Computed values

## PtFeV₂N (space group P4/mmm)
r²SCAN results
PDOS(EF) of vanadium 3d orbitals per eV per atom of V: 1.11
PDOS(EF) of iron 3d orbitals per eV per atom of Fe: 0.82
PDOS(EF) of platinum 5d orbitals per eV per atom of Pt: 0.29
PDOS(EF) of nitrogen 2p orbitals per eV per atom of N: 0.070

## HgCa₂As₂ (space group Cmc2₁)
r2SCAN+rVV10 results
mean Ca Bader volume: 14.5 Å^3
mean Hg Bader volume: 26.1 Å^3
mean As Bader volume: 34.7 Å^3

## Sn₂Cu₂Mg₂La (space group R-3m)
r²SCAN results
Sn 5s orbital occupancy per atom: 1.5
DOS-weighted average of E − EF over occupied Sn 5s states: -8.14 eV
Sn 5p orbital occupancy per atom: 3.8
DOS-weighted average of E − EF over occupied Sn 5p states: -2.89 eV

## Cu2NiSn (space group P4/mmm)
r²SCAN results
ε″ (interband, 3 eV): 9.5
ε″ (interband, 5 eV): 8.2